r2SCAN+rVV10 predicts that the (312) face of PdPb₂ (I4/mcm, no. 140) has a specific surface energy of 0.75 J/m2.

r²SCAN gives the (001) surface of SrRh2P2 (I4/mmm) a work function φ of 1.64 eV.